Calculated properties

Within HSE, a (010) film of La$_{3}$RuSn (around 7 Å in thickness, indices relative to the ordered structure's axes, outermost La exchanged for Lu) is found to have an electronic density of states near the Fermi level (within about 0.2 eV) of 0.755 states/eV per atom. Mn2Fe2Pt4Ni5 [Cm] was studied in PET-OMat-S (machine-learned potential), where its S-wave velocity of the polycrystalline material equals 2.430 km s⁻¹ and its Debye temperature from elastic constants equals 344.0 K. delafossite LaCuO$_{2}$ [R$\bar{3}$m] was studied in DD-r2SCANH, where its calculated max. energy gap near E$_{F}$ equals 4.562 eV and its calculated HOMO-LUMO energy gap ΔE$_{HL}$ equals 4.562 eV. O substituting for F in FrRhF6 [R-3] (1 in 18) was studied in GGA-PBEsol, where its ΔE$_{sub}$ equals 2.0 eV. Ta2WMo2Si3 [C2/c] was studied in GGA-PBEsol, where its electronic density of states near the Fermi level (within about 0.4 eV) equals 0.496 states/eV per atom. Y$_{2}$CrAgC [P4/mmm] was studied in MS1, where its electronic density of states near the Fermi level (within about 0.4 eV) equals 0.478 states/eV per atom, its spin polarisation of the electronic states near the Fermi level equals -12.22 % and its largest single-site spin moment (m$_{max}$) equals 2.864 μB. The (010) surface plane of InGa$_{3}$N$_{3}$As [Cm] (thickness t = 7.0 Å) was studied in r2SCAN+D4, where its calculated direct band gap equals 0.962 eV. Within HSE06+D3(BJ), a sheet of SnZnTe$_{2}$ [P6$_{3}$mc] (1 monolayer) (remark: doubtful) is found to have an electron affinity of 4.6 eV. Within r2SCAN-L, Mn$_{Si}$ in Pt$_{2}$Si [I4/mmm] (1 of 8 replaced) (remark: doubtful: the cell's symmetry or starting geometry may have kept it from a lower structure) is found to have an electronic density of states near the Fermi level (within about 0.4 eV) of 0.373 states/eV per atom. Within GGA-PBEsol, Cu$_{6}$AlSn [P$\bar{6}$m2] is found to have a volume of 13 Å³ per atom. Ru substituting for Rh in InRhF6 [R-3] (1 in 4) was studied in HSE (remark: doubtful: it includes the strain energy of another functional's geometry), where its ΔE$_{sub}$ equals -0.2 eV. Within GGA-PBEsol, O substituting for F in CaNiF6 [R-3] (1 in 24) is found to have a ΔE$_{sub}$ of 3.0 eV.